compound	case	theory	remark	mean d(M–O_3c) at the surface [angstrom]	average Bader charge on surface O atoms bonded to 3 cations [e]
free-standing (110) film of 11 cation layers cut from zinc blende (F-43m) ZnO	indexed on a 4.5 × 4.5 × 4.5 Å cell, bare	r2SCAN+rVV10	not checked against measurements	1.89	-1.21